Relaxed structures from a DFT study of the ligand transfer F* + Al(CH3)3 → CH3* + AlF(CH3)2, which hands CH3 to a top Al atom (originally bonded to 5 F; already with 2 CH3 in place of as many F) on α-AlF3(01-12) at its fivefold site

They can include metastable forms and reference structures, such as a clean host or a free molecule. Learned potentials proposed many of the starting structures, and made any amorphous part.

A slab (Al48C2F142H6), relaxed in r2SCAN+rVV10 with the first 56 atoms held:
198
Lattice="13.872 0 0 0.5614 13.8607 0 0 0 27.5" pbc="T T F"
F 6.68 0.451 6
F 13.616 0.451 6.001
F 3.353 3.916 6
F 10.285 3.914 6.001
F 6.958 7.379 6.001
F 13.898 7.383 6
F 3.633 10.847 6
F 10.57 10.849 6
F 1.965 0.369 7.363
F 8.901 0.369 7.363
F 3.991 1.794 7.396
F 10.927 1.794 7.397
F 5.574 3.834 7.363
F 12.509 3.834 7.362
F 0.663 5.26 7.395
F 7.6 5.259 7.396
F 2.246 7.3 7.363
F 9.181 7.299 7.362
F 4.272 8.725 7.396
F 11.207 8.725 7.395
F 5.854 10.765 7.363
F 12.791 10.765 7.363
F 0.944 12.19 7.396
F 7.88 12.19 7.396
Al 0.153 0.141 7.579
Al 7.089 0.141 7.579
Al 3.762 3.606 7.579
Al 10.697 3.606 7.58
Al 0.434 7.072 7.579
Al 7.37 7.071 7.579
Al 4.042 10.536 7.579
Al 10.978 10.537 7.579
Al 3.605 0.18 7.966
Al 10.541 0.18 7.967
Al 0.277 3.646 7.966
Al 7.214 3.645 7.967
Al 3.886 7.111 7.966
Al 10.822 7.111 7.965
Al 0.559 10.576 7.966
Al 7.494 10.576 7.966
F 6.93 1.913 8.076
F 13.866 1.913 8.076
F 2.002 3.298 8.083
F 8.938 3.297 8.086
F 3.603 5.378 8.076
F 10.539 5.378 8.075
F 5.611 6.763 8.085
F 12.546 6.763 8.082
F 7.211 8.843 8.075
F 14.147 8.843 8.077
F 2.283 10.227 8.084
F 9.219 10.228 8.083
F 3.883 12.308 8.076
F 10.819 12.308 8.077
F 5.891 13.693 8.084
F 12.827 13.693 8.084
F 4.122 3.333 9.435
F 11.053 3.359 9.45
F 0.815 6.802 9.421
F 7.742 6.8 9.417
F 4.422 10.263 9.422
F 11.363 10.29 9.424
F 1.099 13.727 9.422
F 8.038 13.726 9.425
F 3.305 0.596 9.621
F 10.224 0.596 9.613
F 6.884 4.06 9.614
F 13.884 4.07 9.618
F 3.566 7.528 9.615
F 10.497 7.574 9.599
F 7.182 11.001 9.615
F 14.12 10.996 9.618
F 11.228 5.516 10.821
F 5.474 0.583 10.883
F 12.406 0.59 10.897
F 0.698 2.002 10.894
F 7.614 2.004 10.892
F 9.045 4.075 10.855
F 4.265 5.465 10.886
F 5.726 7.513 10.869
F 12.68 7.556 10.853
F 0.949 8.939 10.889
F 7.874 8.943 10.87
F 2.415 10.982 10.881
F 9.347 11.002 10.885
F 4.566 12.395 10.884
F 11.506 12.433 10.91
F 2.131 4.04 10.975
Al 0.292 0.27 11.135
Al 7.226 0.269 11.14
Al 0.542 7.196 11.135
Al 7.485 7.197 11.13
Al 4.165 10.657 11.138
Al 11.1 10.686 11.137
Al 3.895 3.724 11.159
Al 10.805 3.788 11.237
Al 10.682 0.314 11.338
Al 7.373 3.745 11.347
Al 4.016 7.194 11.347
Al 10.958 7.21 11.318
Al 0.701 10.664 11.349
Al 7.633 10.665 11.346
Al 3.763 0.263 11.354
Al 0.394 3.731 11.367
F 3.516 2.021 11.637
F 10.412 2.033 11.611
F 5.616 3.406 11.612
F 12.549 3.381 11.564
F 7.093 5.506 11.62
F 14.032 5.501 11.621
F 2.262 6.881 11.609
F 9.2 6.901 11.594
F 3.778 8.96 11.617
F 10.707 8.996 11.601
F 5.88 10.344 11.615
F 12.815 10.364 11.623
F 7.392 12.429 11.622
F 14.337 12.43 11.622
F 2.572 13.796 11.613
F 9.502 13.8 11.63
F 6.93 0.727 12.886
F 13.871 0.723 12.877
F 3.652 4.182 12.909
F 10.564 4.217 12.868
F 14.115 7.648 12.883
F 7.14 7.666 12.86
F 3.858 11.116 12.881
F 10.797 11.203 12.882
F 11.383 6.986 13.016
F 11.077 0.107 13.118
F 0.676 3.442 13.129
F 7.736 3.471 13.082
F 4.384 6.904 13.071
F 1.095 10.37 13.068
F 8.016 10.36 13.066
F 4.747 13.837 13.07
F 11.557 9.093 14.243
F 9.308 7.679 14.272
F 2.174 0.607 14.359
F 4.299 2.104 14.449
F 7.927 5.609 14.449
F 4.521 9.024 14.386
F 12.963 11.047 14.407
F 1.328 12.477 14.386
F 8.131 12.483 14.371
Al 0.449 0.339 14.496
Al 7.321 0.363 14.523
F 9.083 0.484 14.522
F 0.776 5.539 14.46
Al 0.608 7.297 14.534
Al 7.593 7.335 14.493
F 2.359 7.445 14.461
Al 4.266 10.762 14.523
Al 11.223 10.772 14.496
F 6.01 10.964 14.451
Al 4.019 3.84 14.563
F 5.779 4.045 14.574
F 12.48 3.78 14.726
Al 11.06 7.433 14.799
Al 10.863 0.216 14.922
Al 3.908 0.354 14.908
Al 7.622 3.821 14.898
Al 4.156 7.28 14.909
Al 7.784 10.741 14.902
Al 0.86 10.754 14.901
F 9.45 3.446 15.031
Al 0.501 3.765 14.961
F 10.653 5.733 15.022
F 13.247 13.792 15.001
F 5.707 0.065 15.13
F 7.277 2.009 15.132
F 2.35 3.527 15.052
F 5.965 6.988 15.068
F 12.844 7.051 15.116
F 0.531 8.964 15.126
F 2.65 10.433 15.119
F 9.597 10.429 15.052
F 4.156 12.414 15.118
F 0.295 1.938 15.199
F 3.874 5.484 15.162
F 7.449 8.96 15.161
F 11.093 12.361 15.258
Al 10.977 4.142 15.61
F 10.759 7.978 16.353
F 3.568 0.742 16.489
F 7.482 4.196 16.516
F 3.889 7.727 16.487
F 0.548 11.215 16.47
F 7.567 11.208 16.485
C 10.901 1.223 16.564
F 0.341 4.173 16.567
H 11.766 1.872 16.714
H 10 1.753 16.865
H 11.057 0.427 17.306
C 11.143 4.312 17.513
H 11.311 5.368 17.745
H 11.973 3.755 17.946
H 10.223 4.014 18.02

A slab (Al48C2F142H6), relaxed in r2SCAN+rVV10 with the first 56 atoms held:
198
Lattice="13.872 0 0 0.5614 13.8607 0 0 0 27.5" pbc="T T F"
F 6.68 0.451 6
F 13.616 0.451 6.001
F 3.353 3.916 6
F 10.285 3.914 6.001
F 6.958 7.379 6.001
F 13.898 7.383 6
F 3.633 10.847 6
F 10.57 10.849 6
F 1.965 0.369 7.363
F 8.901 0.369 7.363
F 3.991 1.794 7.396
F 10.927 1.794 7.397
F 5.574 3.834 7.363
F 12.509 3.834 7.362
F 0.663 5.26 7.395
F 7.6 5.259 7.396
F 2.246 7.3 7.363
F 9.181 7.299 7.362
F 4.272 8.725 7.396
F 11.207 8.725 7.395
F 5.854 10.765 7.363
F 12.791 10.765 7.363
F 0.944 12.19 7.396
F 7.88 12.19 7.396
Al 0.153 0.141 7.579
Al 7.089 0.141 7.579
Al 3.762 3.606 7.579
Al 10.697 3.606 7.58
Al 0.434 7.072 7.579
Al 7.37 7.071 7.579
Al 4.042 10.536 7.579
Al 10.978 10.537 7.579
Al 3.605 0.18 7.966
Al 10.541 0.18 7.967
Al 0.277 3.646 7.966
Al 7.214 3.645 7.967
Al 3.886 7.111 7.966
Al 10.822 7.111 7.965
Al 0.559 10.576 7.966
Al 7.494 10.576 7.966
F 6.93 1.913 8.076
F 13.866 1.913 8.076
F 2.002 3.298 8.083
F 8.938 3.297 8.086
F 3.603 5.378 8.076
F 10.539 5.378 8.075
F 5.611 6.763 8.085
F 12.546 6.763 8.082
F 7.211 8.843 8.075
F 14.147 8.843 8.077
F 2.283 10.227 8.084
F 9.219 10.228 8.083
F 3.883 12.308 8.076
F 10.819 12.308 8.077
F 5.891 13.693 8.084
F 12.827 13.693 8.084
F 4.137 3.339 9.421
F 11.065 3.358 9.436
F 0.806 6.798 9.422
F 7.746 6.806 9.421
F 11.359 10.249 9.413
F 4.424 10.274 9.426
F 1.112 13.732 9.424
F 8.003 13.745 9.437
F 3.333 0.598 9.63
F 10.25 0.601 9.616
F 6.9 4.077 9.612
F 13.832 4.066 9.612
F 3.565 7.537 9.615
F 10.508 7.516 9.622
F 7.175 11.012 9.61
F 14.119 10.996 9.614
F 12.418 0.601 10.849
F 11.526 12.392 10.833
F 0.681 2.006 10.901
F 7.598 2.021 10.893
F 2.123 4.064 10.851
F 9.061 4.077 10.916
F 4.263 5.485 10.888
F 11.195 5.471 10.935
F 5.726 7.538 10.868
F 12.663 7.514 10.891
F 0.946 8.934 10.866
F 7.878 8.952 10.852
F 2.417 10.989 10.872
F 9.35 10.989 10.863
F 4.567 12.418 10.906
F 5.482 0.607 11
Al 0.273 0.264 11.144
Al 3.867 3.744 11.134
Al 0.546 7.2 11.136
Al 7.477 7.22 11.134
Al 4.166 10.675 11.142
Al 11.107 10.678 11.121
Al 7.246 0.275 11.174
Al 10.812 3.726 11.173
Al 0.413 3.739 11.337
Al 7.337 3.757 11.339
Al 0.702 10.662 11.342
Al 7.636 10.68 11.334
Al 3.75 0.283 11.382
Al 10.713 0.259 11.372
Al 4.017 7.215 11.35
Al 10.946 7.207 11.364
F 3.484 2.046 11.624
F 10.421 2.037 11.601
F 5.578 3.433 11.597
F 12.543 3.403 11.602
F 7.081 5.527 11.601
F 14.04 5.503 11.614
F 2.265 6.889 11.615
F 9.188 6.905 11.624
F 3.772 8.978 11.621
F 10.712 8.977 11.615
F 12.821 10.334 11.607
F 5.88 10.351 11.61
F 7.386 12.435 11.628
F 14.331 12.421 11.611
F 2.555 13.817 11.629
F 9.511 13.774 11.565
F 13.819 0.698 12.897
F 10.542 4.119 12.946
F 3.528 4.201 12.874
F 7.16 7.727 12.867
F 14.103 7.667 12.874
F 3.859 11.146 12.884
F 10.796 11.174 12.854
F 11.063 0.027 13.036
F 7.115 0.737 12.958
F 0.842 3.485 13.049
F 7.678 3.492 13.048
F 1.125 10.35 13.048
F 8.025 10.367 13.045
F 4.108 0.019 13.122
F 4.42 6.94 13.071
F 11.308 6.911 13.091
F 12.674 4.186 14.25
F 7.729 5.662 14.34
F 11.5 9.052 14.294
F 12.972 10.979 14.326
F 1.218 12.497 14.322
F 8.181 12.518 14.292
F 5.656 4.08 14.377
F 2.394 7.578 14.364
F 4.535 9.082 14.416
F 6.021 11.025 14.419
Al 0.351 0.356 14.542
F 4.206 2.14 14.465
Al 3.919 3.881 14.526
F 0.946 5.622 14.468
Al 0.656 7.357 14.518
Al 7.548 7.39 14.518
F 9.304 7.539 14.479
Al 4.274 10.816 14.528
Al 11.233 10.768 14.467
Al 7.389 0.379 14.642
F 2.095 0.583 14.555
H 11.111 1.689 14.558
Al 10.931 3.988 14.654
Al 0.5 3.865 14.854
Al 7.408 3.913 14.86
Al 4.135 7.337 14.905
Al 11.1 7.378 14.92
Al 0.846 10.781 14.872
Al 7.802 10.809 14.863
Al 3.899 0.387 14.966
F 0.19 2.045 15.032
F 9.178 3.796 14.998
F 9.597 10.456 15.028
F 5.728 0.098 15.127
F 7.251 2.084 15.097
F 2.298 3.567 15.122
F 3.828 5.532 15.126
F 5.928 7.086 15.134
F 12.904 7.054 15.099
F 0.551 8.993 15.145
F 7.461 9.027 15.147
F 2.643 10.505 15.109
F 4.176 12.445 15.173
F 9.057 0.393 15.261
F 10.84 5.616 15.266
F 11.187 12.305 15.298
F 13.261 13.818 15.355
C 11.162 2.221 15.523
Al 10.884 0.106 15.91
H 10.271 2.212 16.142
H 12.104 2.181 16.054
F 13.969 4.181 16.441
F 0.505 11.254 16.434
F 7.579 11.313 16.438
F 7.092 4.306 16.45
F 3.789 7.749 16.48
F 10.864 7.934 16.472
F 3.67 0.784 16.564
C 11.346 13.791 17.821
H 10.87 12.853 18.118
H 10.22 0.74 18.29
H 12.342 13.796 18.271

A slab (Al48C3F141H9), relaxed in r2SCAN+rVV10 with the first 56 atoms held:
201
Lattice="13.872 0 0 0.5614 13.8607 0 0 0 27.5" pbc="T T F"
F 6.68 0.451 6
F 13.616 0.451 6.001
F 3.353 3.916 6
F 10.285 3.914 6.001
F 6.958 7.379 6.001
F 13.898 7.383 6
F 3.633 10.847 6
F 10.57 10.849 6
F 1.965 0.369 7.363
F 8.901 0.369 7.363
F 3.991 1.794 7.396
F 10.927 1.794 7.397
F 5.574 3.834 7.363
F 12.509 3.834 7.362
F 0.663 5.26 7.395
F 7.6 5.259 7.396
F 2.246 7.3 7.363
F 9.181 7.299 7.362
F 4.272 8.725 7.396
F 11.207 8.725 7.395
F 5.854 10.765 7.363
F 12.791 10.765 7.363
F 0.944 12.19 7.396
F 7.88 12.19 7.396
Al 0.153 0.141 7.579
Al 7.089 0.141 7.579
Al 3.762 3.606 7.579
Al 10.697 3.606 7.58
Al 0.434 7.072 7.579
Al 7.37 7.071 7.579
Al 4.042 10.536 7.579
Al 10.978 10.537 7.579
Al 3.605 0.18 7.966
Al 10.541 0.18 7.967
Al 0.277 3.646 7.966
Al 7.214 3.645 7.967
Al 3.886 7.111 7.966
Al 10.822 7.111 7.965
Al 0.559 10.576 7.966
Al 7.494 10.576 7.966
F 6.93 1.913 8.076
F 13.866 1.913 8.076
F 2.002 3.298 8.083
F 8.938 3.297 8.086
F 3.603 5.378 8.076
F 10.539 5.378 8.075
F 5.611 6.763 8.085
F 12.546 6.763 8.082
F 7.211 8.843 8.075
F 14.147 8.843 8.077
F 2.283 10.227 8.084
F 9.219 10.228 8.083
F 3.883 12.308 8.076
F 10.819 12.308 8.077
F 5.891 13.693 8.084
F 12.827 13.693 8.084
F 4.156 3.342 9.42
F 0.814 6.797 9.422
F 7.739 6.808 9.423
F 11.355 10.221 9.39
F 4.414 10.281 9.427
F 1.122 13.732 9.43
F 7.995 13.761 9.447
F 11.056 3.384 9.501
F 3.335 0.605 9.632
F 10.24 0.627 9.605
F 6.937 4.063 9.628
F 13.799 4.097 9.586
F 3.557 7.536 9.613
F 10.5 7.489 9.619
F 7.154 11.012 9.606
F 14.115 10.997 9.614
F 11.499 12.369 10.693
F 12.436 0.612 10.817
F 2.137 4.076 10.798
F 9.323 10.995 10.841
F 0.694 2.011 10.868
F 7.603 2.028 10.939
F 4.264 5.491 10.899
F 5.713 7.538 10.863
F 12.671 7.513 10.86
F 0.93 8.936 10.901
F 7.856 8.956 10.855
F 2.4 10.995 10.868
F 4.553 12.433 10.917
F 5.477 0.621 11.019
F 9.088 4.068 11.008
F 11.202 5.468 11.038
Al 3.883 3.752 11.129
Al 0.54 7.201 11.134
Al 7.471 7.224 11.137
Al 4.149 10.686 11.141
Al 11.087 10.687 11.089
Al 0.269 0.272 11.159
Al 7.247 0.279 11.195
Al 0.423 3.743 11.247
Al 10.726 0.216 11.325
Al 10.83 3.71 11.303
Al 4.01 7.226 11.348
Al 0.682 10.678 11.345
Al 7.617 10.685 11.332
Al 3.746 0.297 11.389
Al 7.36 3.764 11.377
Al 10.942 7.224 11.351
F 3.479 2.067 11.623
F 5.588 3.445 11.619
F 12.593 3.395 11.637
F 7.08 5.532 11.609
F 14.06 5.487 11.609
F 2.258 6.889 11.611
F 9.181 6.92 11.627
F 3.758 8.985 11.619
F 10.69 8.997 11.56
F 5.858 10.362 11.608
F 12.803 10.354 11.598
F 7.369 12.441 11.621
F 14.328 12.439 11.624
F 2.55 13.84 11.643
F 9.512 13.772 11.566
F 10.467 1.987 11.651
F 10.761 11.172 12.817
F 13.833 0.759 12.947
F 0.948 3.485 12.949
F 3.503 4.206 12.885
F 14.099 7.578 12.903
F 7.106 7.713 12.864
F 3.827 11.16 12.879
F 11.728 13.593 12.882
F 7.101 0.74 12.984
F 11.379 7.101 13.048
F 1.1 10.361 13.047
F 7.98 10.362 13.043
F 4.082 0.071 13.143
F 7.729 3.554 13.098
F 10.634 4.046 13.094
F 4.374 6.944 13.078
H 11.789 1.558 14.016
F 8.088 12.534 14.235
H 10.088 1.999 14.281
F 5.682 4.155 14.305
F 12.778 4.205 14.347
F 9.267 7.772 14.306
F 12.962 11.102 14.292
F 1.258 12.529 14.295
F 2.332 7.514 14.406
F 4.48 9.092 14.397
F 11.526 9.168 14.389
Al 11.218 10.884 14.45
F 5.966 11.04 14.432
F 4.202 2.19 14.535
Al 3.971 3.922 14.527
F 7.819 5.719 14.479
Al 7.546 7.445 14.514
Al 4.228 10.834 14.526
Al 0.347 0.38 14.611
F 2.074 0.684 14.558
Al 0.575 3.832 14.606
Al 0.589 7.386 14.575
Al 7.287 0.378 14.694
C 11.012 1.691 14.753
F 0.873 5.595 14.805
Al 11.016 7.484 14.85
Al 7.43 3.934 14.911
F 10.602 5.782 14.905
Al 4.12 7.359 14.906
Al 0.816 10.839 14.856
Al 7.768 10.842 14.857
Al 3.846 0.408 14.993
Al 10.945 4.056 14.97
F 9.569 10.547 14.998
F 7.17 2.108 15.062
F 0.226 2.193 15.126
F 2.275 3.631 15.142
F 5.91 7.108 15.106
F 12.833 7.088 15.132
F 0.502 9.032 15.126
F 2.607 10.505 15.106
F 5.641 0.1 15.177
F 9.169 3.727 15.203
F 3.83 5.542 15.161
F 7.409 9.068 15.178
F 4.1 12.472 15.161
F 11.174 12.366 15.358
F 8.748 0.271 15.629
H 11.354 2.309 15.594
F 12.947 0.024 15.657
Al 10.661 0.185 15.955
F 10.71 7.893 16.437
F 0.494 11.247 16.435
F 7.541 11.37 16.422
F 6.933 4.291 16.464
F 3.771 7.768 16.481
F 3.58 0.802 16.588
C 11.583 4.067 16.848
H 12.428 3.406 17.087
H 11.88 5.079 17.146
H 10.788 3.779 17.544
C 10.798 0.168 17.872
H 12.146 13.341 18.194
H 11.047 1.15 18.282
H 10.429 13.709 18.347

A slab (Al49C5F142H15), relaxed in r2SCAN+rVV10 with the first 56 atoms held:
211
Lattice="13.872 0 0 0.5614 13.8607 0 0 0 27.5" pbc="T T F"
F 6.68 0.451 6
F 13.616 0.451 6.001
F 3.353 3.916 6
F 10.285 3.914 6.001
F 6.958 7.379 6.001
F 13.898 7.383 6
F 3.633 10.847 6
F 10.57 10.849 6
F 1.965 0.369 7.363
F 8.901 0.369 7.363
F 3.991 1.794 7.396
F 10.927 1.794 7.397
F 5.574 3.834 7.363
F 12.509 3.834 7.362
F 0.663 5.26 7.395
F 7.6 5.259 7.396
F 2.246 7.3 7.363
F 9.181 7.299 7.362
F 4.272 8.725 7.396
F 11.207 8.725 7.395
F 5.854 10.765 7.363
F 12.791 10.765 7.363
F 0.944 12.19 7.396
F 7.88 12.19 7.396
Al 0.153 0.141 7.579
Al 7.089 0.141 7.579
Al 3.762 3.606 7.579
Al 10.697 3.606 7.58
Al 0.434 7.072 7.579
Al 7.37 7.071 7.579
Al 4.042 10.536 7.579
Al 10.978 10.537 7.579
Al 3.605 0.18 7.966
Al 10.541 0.18 7.967
Al 0.277 3.646 7.966
Al 7.214 3.645 7.967
Al 3.886 7.111 7.966
Al 10.822 7.111 7.965
Al 0.559 10.576 7.966
Al 7.494 10.576 7.966
F 6.93 1.913 8.076
F 13.866 1.913 8.076
F 2.002 3.298 8.083
F 8.938 3.297 8.086
F 3.603 5.378 8.076
F 10.539 5.378 8.075
F 5.611 6.763 8.085
F 12.546 6.763 8.082
F 7.211 8.843 8.075
F 14.147 8.843 8.077
F 2.283 10.227 8.084
F 9.219 10.228 8.083
F 3.883 12.308 8.076
F 10.819 12.308 8.077
F 5.891 13.693 8.084
F 12.827 13.693 8.084
F 4.157 3.343 9.418
F 0.818 6.796 9.419
F 11.356 10.218 9.388
F 4.411 10.283 9.425
F 1.115 13.732 9.433
F 7.996 13.759 9.438
F 11.061 3.382 9.499
F 7.725 6.83 9.463
F 3.323 0.608 9.63
F 10.238 0.623 9.606
F 6.938 4.069 9.626
F 13.796 4.1 9.584
F 3.578 7.538 9.618
F 10.5 7.485 9.617
F 7.148 11.006 9.602
F 14.106 10.997 9.611
F 11.491 12.363 10.697
F 12.427 0.603 10.827
F 2.139 4.08 10.788
F 12.676 7.513 10.849
F 9.323 11.001 10.829
F 0.69 2.01 10.866
F 7.605 2.029 10.911
F 4.269 5.496 10.902
F 5.725 7.549 10.938
F 0.926 8.934 10.903
F 7.859 8.957 10.897
F 2.39 10.996 10.853
F 4.542 12.438 10.915
F 5.466 0.63 10.999
F 9.097 4.065 11.001
Al 3.888 3.757 11.126
F 11.219 5.465 11.061
Al 0.545 7.199 11.13
Al 4.14 10.69 11.138
Al 11.08 10.682 11.083
Al 0.263 0.271 11.162
Al 7.235 0.288 11.182
Al 0.427 3.742 11.24
Al 7.482 7.226 11.222
Al 10.714 0.208 11.327
Al 10.833 3.7 11.294
Al 10.949 7.224 11.336
Al 0.676 10.679 11.339
Al 7.61 10.692 11.321
Al 3.739 0.303 11.385
Al 7.364 3.762 11.371
Al 4.016 7.232 11.36
F 3.473 2.072 11.621
F 5.59 3.44 11.614
F 12.596 3.389 11.632
F 7.088 5.518 11.623
F 14.059 5.487 11.605
F 2.257 6.891 11.608
F 9.214 6.903 11.645
F 3.744 8.992 11.618
F 10.69 8.992 11.552
F 12.797 10.35 11.593
F 5.848 10.374 11.607
F 14.322 12.437 11.624
F 7.355 12.453 11.598
F 2.543 13.844 11.648
F 9.498 13.778 11.568
F 10.468 1.979 11.653
F 10.757 11.126 12.828
F 0.963 3.493 12.937
F 3.506 4.212 12.88
F 14.09 7.567 12.908
F 3.787 11.168 12.868
F 11.697 13.567 12.885
F 7.067 0.77 12.967
F 13.818 0.759 12.953
F 11.435 7.157 13.043
F 7.199 7.674 12.965
F 1.088 10.359 13.043
F 8.001 10.416 13.018
F 4.082 0.076 13.139
F 7.744 3.504 13.081
F 10.634 4.017 13.095
F 4.348 6.955 13.09
H 11.749 1.41 14.054
F 8.091 12.578 14.184
H 10.098 1.992 14.311
F 5.687 4.148 14.298
F 12.782 4.212 14.288
F 9.346 7.831 14.31
F 5.937 11.114 14.349
F 12.941 11.103 14.263
F 1.242 12.533 14.286
F 7.832 5.672 14.36
F 2.327 7.521 14.413
F 4.476 9.118 14.422
F 2.073 0.696 14.538
F 4.195 2.198 14.533
Al 3.978 3.932 14.521
Al 4.21 10.854 14.511
Al 11.201 10.92 14.473
Al 0.352 0.39 14.618
Al 0.578 3.842 14.589
Al 0.594 7.392 14.577
F 11.508 9.191 14.627
Al 7.256 0.4 14.674
Al 7.604 7.412 14.717
C 11 1.635 14.797
F 0.849 5.608 14.823
Al 11.03 7.462 14.791
Al 0.801 10.85 14.842
Al 7.726 10.887 14.799
Al 7.452 3.96 14.878
Al 10.966 4.029 14.94
F 10.623 5.771 14.876
Al 4.131 7.368 14.915
Al 3.833 0.419 14.989
F 9.544 10.609 15.008
F 7.186 2.12 15.059
F 0.227 2.214 15.108
F 2.273 3.647 15.13
F 5.884 7.094 15.098
F 0.484 9.036 15.117
F 7.362 9.157 15.078
F 2.587 10.521 15.103
F 5.624 0.115 15.178
F 9.2 3.724 15.211
F 3.824 5.543 15.165
F 12.817 7.109 15.161
F 4.075 12.485 15.165
F 11.19 12.382 15.413
H 11.412 2.272 15.589
F 13.026 0.054 15.734
F 8.682 0.25 15.68
Al 10.527 0.192 16.033
F 6.977 4.31 16.442
F 8.113 7.175 16.418
F 14.316 11.226 16.422
F 7.481 11.456 16.355
F 10.685 7.682 16.519
F 3.745 7.769 16.487
F 3.558 0.814 16.583
C 11.683 4.042 16.794
H 12.599 3.452 16.944
H 11.909 5.06 17.129
H 10.974 3.646 17.526
Al 9.296 7.532 17.73
H 8.917 10.096 17.673
C 10.695 0.152 17.946
H 9.157 5.029 18.193
H 12.186 13.518 18.239
H 10.707 1.151 18.39
C 9.07 9.321 18.427
H 10.431 13.466 18.409
C 9.46 5.908 18.766
H 9.946 9.609 19.019
H 8.211 9.379 19.102
H 10.464 5.724 19.157
H 8.792 5.964 19.631
